Calculated properties

When gaseous Mg(OMe) (name: methoxomagnesium) is calculated with ωB97M-V without VV10//ωB97X-D3(BJ) (remark: not checked against measurements), the average static electronic dipole polarizability is 10.1 Å3.

When gaseous GaMe(AsH3) (name: (arsine)(methyl)gallium) is calculated with ωB97M-V without VV10//ωB97X-D3(BJ) (remark: not checked against measurements), the average static electronic dipole polarizability is 13.8 Å3.

We ran ωB97M-V without VV10//ωB97X-D3(BJ) on gaseous RhH (name: rhodium monohydride) (remark: not checked against measurements) and found that its average static electronic dipole polarizability is 5.98 Å3.

When gaseous TaH4 (name: tantalum tetrahydride) is calculated with ωB97M-V without VV10//ωB97X-D3(BJ) (remark: not checked against measurements), the average static electronic dipole polarizability is 7.52 Å3.

When gaseous TaOF3 (name: trifluorooxotantalum) is calculated with ωB97M-V without VV10//ωB97X-D3(BJ) (remark: not checked against measurements), the average static electronic dipole polarizability is 5.67 Å3.

When gaseous SiCl(NH2)3 (name: triaminochlorosilane) is calculated with ωB97M-V without VV10//ωB97X-D3(BJ) (remark: not checked against measurements), the average static electronic dipole polarizability is 9.62 Å3.

We ran ωB97M-V without VV10//ωB97X-D3(BJ) on gaseous SiBr(OMe)3 (name: bromotrimethoxysilane) (remark: not checked against measurements) and found that its average static electronic dipole polarizability is 13.8 Å3.

We ran ωB97M-V without VV10//ωB97X-D3(BJ) on gaseous SnBr4 (name: tin tetrabromide) (remark: not checked against measurements) and found that its average static electronic dipole polarizability is 18.7 Å3.

We ran ωB97M-V without VV10//ωB97X-D3(BJ) on gaseous Nb(OH)3 (name: trihydroxoniobium) (remark: not checked against measurements; a ground state's spin is unsure) and found that its average static electronic dipole polarizability is 9.70 Å3.

We ran ωB97M-V without VV10//ωB97X-D3(BJ) on gaseous NbCl5(OH2) (name: aquapentachloroniobium) (remark: not checked against measurements) and found that its average static electronic dipole polarizability is 19.3 Å3.

When gaseous AlMePh (name: methyl(phenyl)aluminium) is calculated with ωB97M-V without VV10//ωB97X-D3(BJ) (remark: not checked against measurements), the average static electronic dipole polarizability is 18.6 Å3.

We ran ωB97M-V without VV10//ωB97X-D3(BJ) on gaseous TiCl2I (name: dichloroiodotitanium) (remark: not checked against measurements) and found that its average static electronic dipole polarizability is 14.7 Å3.